Simulation summary

HSE06 hybrid DFT run on SrMg3C8 (Cm) (remark: doubtful: the cell and its end members may not have kept one structure) finished: mixing enthalpy with respect to C2/m MgC2 and C2/m SrC2 = 68.34 meV per atom